According to HSE06, Mg on Hf's site next to Sr on Hf's site in monoclinic HfO2 (space group P21/c) (remark: the host may rearrange around Mg_Hf–Sr_Hf(+1); a lower state of Mg_Hf–Sr_Hf(+1) may be missing; the host may rearrange around Mg_Hf(+1); the host may rearrange around Sr_Hf(0)) has a complex binding energy (positive if bound) for Mg_{Hf} (q = +1) + Sr_{Hf} (q = 0) → (Mg_{Hf}–Sr_{Hf}) (q = +1) of 1.40 eV.